Formula & Theory & Remark & Result \\
\hline
Hf/1H-NbS$_{2}$ monolayer with one upper-face S monovacancy (one Hf atom, no substrate) & rev-vdW-DF2 & not checked against measurements & crossing barrier from the upper face to the lower face, with the landed adatom as initial state 1.71 eV; E$_{b}$(bottom→top) through the sheet, referenced to the landing site 1.84 eV \\
one Mn atom on free-standing monolayer h-BN with a six-atom hole (one ring) whose 6 rim atoms each carry one H & HSE06+rVV10 on r2SCAN+rVV10 geometries & not checked against measurements & E$_{b}$ for penetration through the sheet, from the landing site 1.87 eV \\
isolated Sb atom on defective free-standing ML GaS (one V_S, upper face) & HSE06+rVV10 on r2SCAN+rVV10 geometries & not checked against measurements; may not be converged & crossing barrier from the upper face to the lower face, with the landed adatom as initial state 3.98 eV; E$_{b}$(bottom→top) through the sheet, referenced to the landing site 1.24 eV \\
one Cr atom on suspended single-layer 1T-PtS$_{2}$ with a closest-spaced pair of V_S, one per face & RPBE on r2SCAN+rVV10 geometries & not checked against measurements; may not be converged; the empty opening is metastable; a trap on the path costs more to leave; the highest hop lies on one face, not in the crossing; leaving the opening costs more & E$_{b}$ for penetration through the sheet, from the landing site 0.28 eV \\